Simulation summary

At the r²SCAN on HSE06 geometries level, a vacancy of Ga next to a vacancy of N in wurtzite GaN (P63mc) (charge +2, spin 1, about Cs symmetry, nucleus: Ga with 4 N at 1.93 to 1.94 Å, 1.93 Å from the atom with the most spin, mean of 2 alike) (remark: the isotropic part lacks core polarization; in a test radical the isotropic part was over 25% off the all-electron value) shows an isotropic ⁶⁹Ga hyperfine coupling a of -50.7 MHz and an axial ⁶⁹Ga hyperfine coupling b (A∥ = a + 2b) of 2.04 MHz.
At the transition-state theory on r²SCAN+rVV10 level, Mo(CO)6 adsorbed on a full inhibitor layer of butanal (bound by butanal → C4H7O* + ½ H2; 5.9 per nm²) on clean molybdenum (110) surface (supercell area of 1.54 nm²) (remark: not checked against measurements; with estimated vibrations) shows a Arrhenius activation energy of molecular desorption (250 °C) of 0.39 eV, a log10 of the prefactor of molecular desorption in s⁻¹ (250 °C) of 16.4, a log10 of the rate constant of molecular desorption in s⁻¹ (150 °C) of 11.7 and a log10 of the rate constant of molecular desorption in s⁻¹ (250 °C) of 12.6.
According to HISS, the point defect $\mathrm{C_{O}}$ in monoclinic hafnia (O site surrounded by 3 Hf atoms averaging 2.08 Å away, m$_{tot}$(q = +3) = 1 μB, m$_{tot}$(q = +2) = 0 μB) (remark: it has rearranged away from the named sites; one charge is never the lowest (negative U); the spin is unsure; this method missed its lab check) has a transition level above valence band (+3/+2) of 3.60 eV and a transition level below conduction band (+3/+2) of 2.97 eV.
According to PBEsol on r²SCAN+rVV10 geometries, a shorted capacitor of monoclinic (P21/c) ZrO2 (001) between Mo(110) electrodes (8 cation planes thick, clamped to the polar phase's lattice, twofold axis a along the polar phase's long axis, bcc Mo strained to fit the film, abrupt single-domain model) (remark: not checked against measurements) has an out-of-plane electric field in the film (magnitude) of 0.2 MV/cm.
At the r²SCAN ΔSCF on r²SCAN+rVV10 geometries level, an N atom (bonded to 2 C and Si, and to Ru of the surface) of intact adsorbed SiMe3(NMe2) on bare Ru(0001) (coverage 0.99 per nm²) (remark: not checked against measurements) shows a core-level N 1s binding-energy shift (relative to N bonded to 2 C and Si in gaseous SiMe3(NMe2), after adding the adsorbate-free surface's work function) of 0.69 eV, an initial-state part of the N 1s shift (relative to N bonded to 2 C and Si in gaseous SiMe3(NMe2), after adding the adsorbate-free surface's work function) of 3.23 eV and a final-state (screening) part of the N 1s shift (relative to N bonded to 2 C and Si in gaseous SiMe3(NMe2), after adding the adsorbate-free surface's work function) of -2.54 eV.
At the HSE06 on r²SCAN geometries level, an O atom (bonded to 1 In and 3 Zn; 3.54 Å from the defect) at an O vacancy (charge +2; the missing O was bonded to 3 In and 1 Zn; nearest metals In at 2.0 Å, In at 2.2 Å, In at 2.6 Å, Zn at 2.8 Å and Zn at 2.9 Å) in amorphous ternary oxide containing indium and zinc in a mole ratio of 1 to 3 (remark: such values missed their lab check; a learned potential made the glass; includes a lasting rearrangement of the glass) shows a quadrupole coupling C_Q of ¹⁷O of 2.54 MHz.
According to scalar-relativistic Hartree-Fock, an isolated neutral P–In atom pair (lowest electronic state found, unrestricted calculation) (remark: unlike r2SCAN's) has a net number of unpaired spins (0.45 Å apart) of 2, a net number of unpaired spins (0.5 Å apart) of 2, a net number of unpaired spins (0.6 Å apart) of 2 and a net number of unpaired spins (1.8 Å apart) of 2.
At the r2SCAN level, an O atom (bonded to 1 Ga and 2 Zn; 3.17 Å from the defect) at an O vacancy holding one H (charge -1; as H on metal; the missing O was bonded to 1 In, 1 Ga and 1 Zn; nearest metals In at 1.6 Å, Ga at 1.7 Å, Zn at 2.5 Å, Zn at 2.7 Å and Ga at 3.7 Å) in a-InGaZnO$_4$ (remark: such values missed their lab check; a learned potential made the glass; metals trap two of the electrons, and in HSE06 such forms are almost never as stable as charge +1) shows a quadrupole coupling C_Q of ¹⁷O of 4.19 MHz and a field-gradient asymmetry η of 0.81.
According to PBEsol, In interstitial migration in baddeleyite (zirconium dioxide) (path: the lowest for long-range travel within one plane, charge +3) (remark: a rival form or path lies close; not checked against measurements) has a migration volume (positive if pressure raises the barrier) of 10.9 Å³, a slope of the migration barrier with tensile biaxial strain in the (001) plane of -57 meV/% and a slope of the migration barrier with tensile strain under uniaxial stress along [100] of -53 meV/%.
According to r²SCAN+rVV10, the band of the twist of CH2 bonded to two C (one mode per cell) at the reacting site after the step O-H* + Si(nPr)(OMe)3 → O-Si(nPr)(OMe)2* + MeOH on amorphous SiO2 with 4.1 OH per nm² (1.5 nm² cell) (remark: not checked against measurements; one small patch, and a learned potential made the glass; the product may have lower forms) has an infrared intensity (per cell, field normal to the surface) of 0.6 km/mol.
At the ωB97M-V//ωB97X-D3(BJ) level, gaseous InCl(OiPr) (name: chloro(isopropoxo)indium) (remark: the ion is at best metastable) shows a change in the cation's energy on relaxing from the neutral's geometry of -0.99 eV.
At the HSE06 on r²SCAN+rVV10 geometries level, perovskite SrTiO3 with 3 Ba for Sr in 4 formula units (lowest arrangement found, (001) film clamped to the lattice of SrMoO3, space group Pm) (remark: not checked against measurements; for one orientation of the dopants) shows a computed band gap of 3.62 eV.
According to r2SCAN, the $\mathrm{B_{Si}}$-$\mathrm{As_{Si}}$ associate in 4H-silicon carbide (ground-state structure at each charge state q) (remark: not checked against measurements) has a lowest principal value of the elastic dipole (positive if it expands the crystal) (charge 0) of -6.5 eV, a middle principal value of the elastic dipole (positive if it expands the crystal) (charge 0) of -6.4 eV and a highest principal value of the elastic dipole (positive if it expands the crystal) (charge 0) of -5.8 eV.
According to ωB97M-V//ωB97X-D3(BJ), the gas-phase dissociative electron attachment e⁻ + SnH2(OMe2) → SnH(OMe2) + H⁻ (remark: not checked against measurements) has a thermochemical threshold energy at 0 K of 2.00 eV.
According to r²SCAN+rVV10, trimethoxy(propyl)silane adsorbed on clean copper (111) surface (supercell area of 1.48 nm²) has a molecular adsorption energy (negative if bound) of -1.28 eV.
According to HSE06-D3(BJ)//r²SCAN+rVV10, the reaction Al* + 3 F* + 3 H(Me2amd)(g) → Al(Me2amd)3(g) + 3 HF(g) (Me2amd = N,N'-dimethylacetamidinate) at the added Al atom (originally bonded to 5 F) on α-AlF$_3$ (01-12) surface with one additional AlF$_3$ unit on it (cell area 1.92 nm²) (remark: r2SCAN+rVV10 missed its lab check on which materials etch) has an overall reaction energy per atom removed of 3.92 eV.